Computed values

AgMo6Se4S4 [P1] was studied in DFT-r2SCAN, where its density of states at the Fermi energy equals 0.55 per eV per atom.
tetragonal CuNi5 [P4/mmm] was studied in DFT-r2SCAN, where its density of states at the Fermi energy equals 1.13 per eV per atom.
Within DFT-r2SCAN, tetragonal InPtMg2Sr [I4mm] is found to have a density of states at the Fermi energy of 0.52 per eV per atom.
Within DFT-r2SCAN, hexagonal Ru3SmB2 [P6/mmm] is found to have a density of states at the Fermi energy of 0.60 per eV per atom.